First-principles data

Mg-doped, O-deficient tetragonal ZrO2 (P42/nmc) with Mg on 6.25% of cation sites and compensating vacancies on 3.12% of O sites, clamped to the polar phase's (111) plane at -2% biaxial strain, in its own lowest orientation, one quasi-random Zr30Mg2O62 cell / r²SCAN (remark: the same calculation in r2SCAN+rVV10 missed its lab check) / energy relative to the antipolar Pbca film -1.9 meV per formula unit